Computed values

GeSiO$_4$ [C2, no. 5] ((001)-plane biaxial strain: -2%) was studied in GLLB-SC, where its calculated band-gap energy equals 7.6 eV.
MgZn$_2$HgSe$_4$ [Pmm2, no. 25] ((001) plane strained biaxially by +1%, remaining dimensions unchanged) was studied in MACE-MPA-0 (machine-learned potential) (remark: without LO-TO splitting), where its highest-frequency Γ mode without LO–TO splitting equals 271 cm^-1.
Within DFT-PBE, MgGa$_2$GeN$_4$ [I-4, no. 82] ((001)-plane biaxial strain: +0.75%) is found to have a strain energy per atom of 0.822 meV per atom and a mean in-plane stress (negative in compression) of 1.464 GPa.
Within DFT-PBE, NbMoCN [P3m1] (-1.2% biaxial strain in the (0001) plane) is found to have an a-axis lattice constant of 2.898 Å, a c-axis length of 5.818 Å, a density ρ of 8.430 g/cm3, a mean nearest-neighbour distance of 2.197 Å, a shortest Mo–X distance (X in the first shell) of 2.172 Å and a d$_{max}$ from Mo to its first coordination shell of 2.220 Å.
A 2D form of BiSb$_5$Se$_2$Te$_7$ was studied in DFT-HSE06 (remark: doubtful), where its VBM depth below vacuum equals 5.5 eV.
Within DFT-PBEsol, RuFeCoSi [F-43m, no. 216] is found to have a compression modulus of 247 GPa.
In$_5$AlSb$_6$ [Cm, no. 8] was studied in SevenNet-0 (machine-learned potential) (remark: without LO-TO splitting), where its highest-frequency Γ mode without LO–TO splitting equals 270 cm^-1.
Within DFT-r2SCAN, wurtzite ZnS (initial structure: wurtzite) is found to have an E − E(R3m) of 1.49 meV per atom.
Within DFT (LDA), MoB [I41/amd] (-0.8% biaxial strain in the (001) plane) (remark: doubtful: the average over energy may be far from the value at the Fermi level itself, and can even change the other way) is found to have an electronic DOS in a window of about ±0.2 eV centered on the Fermi energy of 0.318 states/eV per atom.
A15 V$_3$Sb was studied in DFT-r2SCAN, where its density ρ equals 7.706 g/cm3, its mean nearest-neighbour distance equals 2.527 Å, its a-axis lattice constant equals 4.910 Å and its mean Sb-site bond distance (CN = 12) equals 2.745 Å. In experiments on V3Sb (Pm-3n), a = 4.941 Å (A15).
SrMn$_2$O$_4$ [C2/c, no. 15] was studied in PET-OMat-S (machine-learned potential), where its V/N equals 13 Å³ per atom.
FeCoB$_2$ [Pmc2$_1$, no. 26] (+1.6% uniaxial deformation along [001]) was studied in MACE-MPA-0 (machine-learned potential), where its V/N equals 8 Å³ per atom.
SnPbSTe [R3m, no. 160] was studied in rev-vdW-DF2, where its density ρ equals 5.350 g/cm3, its mean nearest-neighbour distance equals 2.852 Å, its a-axis lattice constant equals 4.126 Å, its c-axis length equals 30.67 Å and its mean Sn-site bond distance (CN = 3) equals 2.711 Å.
NiAl2 [P-3m1] (-1.6% uniaxial strain along [0001]) was studied in EAM (force field), where its V/N equals 13 Å³ per atom.
NiGeC [F-43m] was studied in MACE-MPA-0 (machine-learned potential), where its enthalpy of formation equals 0.9 eV/atom.
Within DFT (LDA), a 2D form of InS (at the lattice parameters of InSe) (remark: without LO-TO splitting) is found to have a highest-frequency Γ mode without LO–TO splitting of 272 cm^-1.
TaNbO5 [Immm] (at 4.5 GPa) was studied in DFT-PBE, where its a-axis lattice constant equals 3.832 Å, its b-axis lattice constant equals 7.723 Å, its c-axis length equals 13.06 Å, its density ρ equals 6.082 g/cm3, its mean nearest-neighbour distance equals 1.928 Å and its shortest O–X distance (X in the first shell) equals 1.895 Å.
Sr2SnTiO6 [I4/m] (-1% biaxial strain in the (100) plane) was studied in PET-MAD-S 1.6 (machine-learned potential), where its V/N equals 12 Å³ per atom.
Within PBE0@PBE, LaYAl$_2$O$_6$ [I-42m, no. 121] (+2.4% uniaxial deformation along [110]) is found to have a calculated minimum direct band gap of 6.222 eV.
Within revTPSS, In3Cu5O4 [C2/m] is found to have a calculated band-gap energy of 0.0 eV.
Within DFT-PBEsol, Ba$_2$SnTiO$_6$ [P4/mmm, no. 123] is found to have an a-axis lattice constant of 4.061 Å, a c-axis length of 8.081 Å, a density ρ of 6.693 g/cm3 and a mean nearest-neighbour distance of 2.161 Å.
ZnGe$_2$SnTe$_5$ [P3m1, no. 156] was studied in PET-OMat-S (machine-learned potential) (remark: doubtful: it includes the strain energy of another functional's geometry), where its enthalpy of formation equals -0.1 eV/atom.
Within SevenNet-l3i5 (machine-learned potential), V2AlC MAX phase [P63/mmc] (-1.2% uniaxial strain along [11-20]) is found to have a V/N of 12 Å³ per atom.
Within rVV10, ZrSnS$_3$Se [P3m1, no. 156] is found to have a compression modulus of 36 GPa.
Within MACE-MPA-0 (machine-learned potential), Pb$_2$ZrTiO$_6$ [R3m, no. 160] is found to have a V/N of 14 Å³ per atom.
Within DFT-PBE, SrSnO$_3$ [Cmcm, no. 63] is found to have a lowest ω$_{opt}$(Γ) (< 0 if imaginary) of 86.43 cm^-1, an average high-frequency dielectric constant of 4.357 and a zero-frequency electronic refractive index (directional average) of 2.087.
CrGe$_9$O$_{20}$ [C2/m, no. 12] was studied in PBE+U, where its V/N equals 10 Å³ per atom.
ZB GaAs ((110)-plane biaxial strain: -1.5%) was studied in DFT-PBE, where its strain energy per atom equals 4.914 meV per atom and its mean in-plane stress (negative in compression) equals -2.132 GPa.
HfTi2N3 [C2/m] (+3% biaxial strain in the (001) plane, other dimensions held) was studied in PET-OMat-S (machine-learned potential), where its strain energy per atom equals 31.79 meV per atom and its mean in-plane stress (negative in compression) equals 15.26 GPa.
Within MACE-MPA-0 (machine-learned potential), Pb3HfNb2O9 [Cmmm] (remark: without LO-TO splitting) is found to have a highest-frequency Γ mode without LO–TO splitting of 634 cm^-1.
Within PET-OMAD-S (machine-learned potential), InGa$_2$Sb$_3$ [P3m1, no. 156] (at a pressure of 1.5 GPa) is found to have a V/N of 30 Å³ per atom.
A sheet of Sn2PtS4Se2 (+1.6% biaxial strain in its plane) was studied in DFT-PBEsol, where its electron affinity (EA) equals 4.8 eV.